At the r2SCAN meta-GGA level, Au2InSn [R3m, no. 160] shows a density of states within about 0.2 eV of the Fermi energy of 0.387 states/eV per atom, a Fermi-surface average of v_F of 10.40 10⁵ m/s and an E − E(Pmmn) of 82.16 meV/atom.
According to DFT (PBEsol), orthorhombic BaSi2 ((010) plane strained biaxially by +0.75%) has an effective mass of electrons of 0.34 m₀.
According to r2SCAN meta-GGA, LiCa2AgCl6 [R3, no. 146] has a median optical transition energy E_med of 9.724 eV.
According to PET-OMat-S (machine-learned potential), ZrScTi2Ni8Zn4 [I4/mmm, no. 139] has a V/N of 13.3 Å^3/atom.